Compound & Symmetry & System & Method & Remark & Result \\
\hline
Nb4AlC2As & #187 & neutral Nb-site vacancy (V_Nb) (site 1 of 2), 32 atoms per supercell, pure elements as reference & PET-MAD-S 1.6 (machine-learned potential) & - & formation energy 2.99 eV \\
LiSc2RuO6 & #14 & Ti dopant on a Sc site (Ti_Sc), on 1 of 8 sublattice sites & r2SCAN+D3(BJ) & not the ground state & theoretical largest energy gap near the Fermi level 0.625 eV; theoretical occupied-unoccupied gap 0.000 eV \\
Hg5S2Te3 & #119 & I dopant on a S site (I_S), on 1 of 10 sublattice sites & DFT-HSE06 & doubtful: it includes the strain energy of another functional's geometry & substitutional energy -0.26 eV \\
Sr4MoO6 & #167 & In dopant on a Sr site (In_Sr) (6-fold site), on 1 of 16 sublattice sites & DFT (LDA) & - & average DOS within approximately ±0.4 eV of the Fermi level 0.340 states/eV per atom; spin polarization near the Fermi level 56.60 %; net spin magnetic moment per cell 8.799 μ_B; maximum spin magnetic moment on a single atom 1.671 μ_B \\
PdAu4Ag3 & #139 & (1 0 0) surface, 10.1 Å slab & BEEF-vdW & - & average DOS within approximately ±0.2 eV of the Fermi level 0.257 states/eV per atom \\
Y6In2N & #225 & (1 1 1) surface, 11.1 Å slab & r2SCAN+D3(BJ)-ATM & - & average DOS within approximately ±0.2 eV of the Fermi level 1.067 states/eV per atom \\
cubic BaFeO3 & Pm-3m & As substituting for Fe, 1 in 7 & DFT-r2SCAN & doubtful & substitutional energy -0.09 eV \\
NaCl-type baria & - & P dopant on an O site (P_O), on 1 of 16 sublattice sites & DFT-r2SCAN & - & substitutional energy 5.64 eV \\